Computed values

Within r²SCAN, vanadium on the Si site (site 2 of 4) in silicon(IV) oxide (space group P1) (on 1 of 16 sublattice sites) is found to have a net spin moment of the cell of 1 μB and a largest spin moment on one atom of 0.938 μB.
The (110) surface of Pt₂Pd₃Cu (space group P4/mmm) (7.8 Å slab) was studied in optB88-vdW, where its density of states within about 0.2 eV of the Fermi level equals 1.464 states/eV per atom.
Within PBEsol, ordered Zr₀.₅Ti₀.₅As (space group P3̄m1) is found to have an elastic constant C33 of 216.8 GPa, an elastic constant C44 of 122.5 GPa, a Poisson's ratio (Hill average) of 0.260, a longitudinal speed of sound in a polycrystal of 5.896 km/s, a transverse speed of sound in a polycrystal of 3.356 km/s and an elastic Debye temperature of 421.3 K.
The point defect Cu(Ag) in ScPt₂Ag (space group I4/mmm) (on 1 of 8 sublattice sites) was studied in HSE06, where its substitution energy equals -0.33 eV.
Within r²SCAN, the point defect Cl(Br) in Cs₂TlTiBr₆ (space group I4/mmm) (on 1 of 18 sublattice sites) is found to have a net spin moment of the cell of 3 μB and a largest spin moment on one atom of 0.948 μB.
Te substituting for Se in Mo3VS6Se2 (space group Imm2) (1 in 4) was studied in HSE06+D3(BJ), where its substitution energy equals 0.72 eV.
The neutral point defect V(Br) in KIn₂ClBr₂ (space group I4/mmm) (30-atom cell, chemical potentials of the pure elements) was studied in PBEsol, where its defect formation energy equals 2.73 eV.
Within PET-MAD-S 1.6 (machine-learned potential), KGaTe₂ (space group C2/m) is found to have a volume of 31.1 Å³/atom.